DFT results

monoclinic HfO<sub>2</sub>, Co<sub>i</sub> migration, path: the lowest for long-range travel within one plane, charge 0 by DFT-HSE06 (remark: not checked against measurements) → migration barrier 2.19 eV
the reaction Mo(N(CH3)2)4* → Mo(N(CH3)2)3* + N(CH3)2* on Mo(321) by r2SCAN+rVV10//rev-vdW-DF2 (remark: the same calculation in rev-vdW-DF2 missed its lab check; no saddle, as the path falls straight to the products) → E<sub>a</sub> along the proposed path (from the adsorbed reactant) 0.04 eV, energy of the highest point on the proposed path relative to the gas-phase reactant -4.76 eV
gas-phase reaction Al(Me-amd)I2 → Al(Me-amd)I + I, Me-amd: N,N'-dimethylacetamidinate by a collision-limit estimate on ωB97M-V//PBE0-D3(BJ) with Lindemann falloff (remark: not checked against measurements) → log10 of the upper-bound rate coefficient in s⁻¹ (300 °C, 100 Pa N<sub>2</sub> buffer gas) -15.8
underdense amorphous InGaZnO<sub>4</sub> of density 4.75 g/cm³, metal atom (of those within 4 Å) whose 1s level changes most at an O vacancy (charge +2) by LAK on r2SCAN geometries (remark: such values missed their lab check, which had only other elements; a learned potential made the glass; some sites aren't minima in HSE06; some sites include a lasting rearrangement of the glass) → mean absolute nuclear quadrupole coupling constant C_Q of indium-115 across 13 sites where that atom is indium 331 MHz, minimum magnitude of the ¹¹⁵In quadrupolar coupling constant C_Q over 13 In sites 171 MHz, largest absolute ¹¹⁵In quadrupole coupling constant C_Q among 13 sites where the atom is In 594 MHz, site-to-site variation in the absolute ¹¹⁵In quadrupole coupling constant C_Q (1σ, 13 indium sites) 117 MHz, average magnitude of C_Q = e²qQ/h for ¹¹⁵In over the 10 sites with In–O coordination number 4 369 MHz, average magnitude of C_Q = e²qQ/h for ¹¹⁵In over the 3 sites with In–O coordination number 5 205 MHz